Simulation summary

We ran MACE-MPA-0 (machine-learned potential) on Ga2Ni3Sb2 (space group C2/m) and found that its GH is 28.79 GPa and its isotropic Young's modulus in the Voigt–Reuss–Hill (VRH) scheme is 76.28 GPa. When a (11-20) slab of ordered In0.5Al0.5N (space group P3m1) (4.9 Å film) is calculated with DFT-LDA, the surface energy σ is 1.85 J/m². When As on the Se site in ordered CdS0.5Se0.5 (space group P3m1) (1 in 9) is calculated with GGA-PBEsol, the substitution energy E_sub is 2.05 eV. When a (001) film of Sr2PdO3 (about 13 Å thick, with Ca for the outermost Sr) is calculated with GGA-PBEsol, the ionization potential is 3.66 eV. We ran GGA-PBE on a (11-20) slab of MoHfN2 (space group P-6m2) (5.4 Å film) and found that its density of states within about 0.2 eV of the Fermi energy is 0.238 states/eV per atom. When Hg on the Ga site (site 1 of 5) in Ga5InN6 (space group P3m1) (1 in 15) is calculated with MACE-MPA-0+D3(BJ) (machine-learned potential), the substitution energy E_sub is 4.26 eV. We ran rev-vdW-DF2 on an isolated sheet of Cr3InO4Cl4 (space group Fmm2) (1 layer) (remark: doubtful) and found that its electron affinity (EA) is 4.80 eV. When Al on the Si site (next to 6 Co, 1 Ru and 6 Si) in Co3RuSi4 (space group R3) (25% Al) is calculated with GGA-PBEsol, the cell length a is 6.317 Å, the length of lattice vector c is 7.971 Å, the average bond length at the dopant site (13 nearest neighbors) is 2.602 Å and the volume change per atom is 2.160 %. When the (110) surface of chalcopyrite CuGaSe2 (space group I-42d) (8.0 Å film) is calculated with RPBE (remark: doubtful: it includes the strain energy of another functional's geometry), the surface energy σ is 0.25 J/m². When a (11-20) slab of Sn2CGe (space group P3m1) (5.9 Å film) is calculated with DFT-LDA, the electron work function is 4.25 eV. We ran r2SCAN meta-GGA on the (11-20) surface of GaAlAsBi (space group R3m) (12.6 Å film) and found that its electron affinity (EA) is 4.07 eV. When a neutral Te-on-Ge antisite in GeBiTe2 (space group R-3m) (28-atom cell, from the pure elements) is calculated with GGA-PBEsol, the formation energy E_f is 0.31 eV.